r²SCAN run on 4H-SiC, Si-site Be paired with Si-site Ti, Si(h) and Si(k) sites, total magnetization 1 μ_B (q = -1) and 0 μ_B (q = -2) (remark: such energies were too low in their lab check) finished: vertical emission energy if radiative (electron capture at charge -1) = 1.28 eV, vertical photoionization energy (electron release from charge -2) = 2.09 eV, vertical emission energy if radiative (hole capture at charge -2) = 0.52 eV, vertical photoionization energy (hole release from charge -1) = 1.33 eV